{"compound": "Ba₂LaO₆Ta", "space_group": "I4/m", "method": "HSE06 hybrid DFT", "calculated energy band gap [eV]": 5.12}
{"compound": "Au₂CaSi₂", "space_group": "I4/mmm", "system": "with the lattice vectors of CaAu₂Ge₂", "method": "HSE06 hybrid DFT", "calculated energy band gap [eV]": 0.00}
{"compound": "nickel germanide (NiGe)", "space_group": "P4/nmm", "system": "ε_biax = -3% in the (110) plane", "method": "SCAN+rVV10", "calculated energy band gap [eV]": 0.00}
{"compound": "In2Te5", "space_group": "C2/m", "system": "+2.25% uniaxial strain along [010], other dimensions held", "method": "DFT-LDA", "calculated energy band gap [eV]": 0.55}